Calculations on AlLa₃CaSrO₈ (Amm2, #38) with HSE06 yield a calculated direct gap Eg^dir of 4.36 eV, a calculated E_gap with SO coupling of 4.28 eV, a density of 5.84 g/cc and an energy above the lowest-energy combination of other phases of 126 meV/atom.